HSEsol+SOC run on monoclinic W2TiC2Si (#8) finished: computed Eg = 0.00 eV
GGA-PBEsol run on MgZn3O4 (P-4m2) (remark: without LO-TO splitting) finished: highest-frequency Γ mode without LO–TO splitting = 595 cm^-1